{"compound": "rhombohedral ScLa3O6", "space_group": "R3", "method": "AM05", "cell volume per atom [A^3/atom]": 16}
{"compound": "monoclinic NiCoFe6B8", "space_group": "C2", "method": "MACE-MPA-0 (machine-learned potential)", "cell volume per atom [A^3/atom]": 8}
{"compound": "orthorhombic Nb5Ta3", "space_group": "Pmmm", "method": "r²SCAN", "cell volume per atom [A^3/atom]": 18}
{"compound": "Na2TaNbO6", "space_group": "P4/m", "method": "MACE-MPA-0+D3(BJ) (machine-learned potential)", "cell volume per atom [A^3/atom]": 12}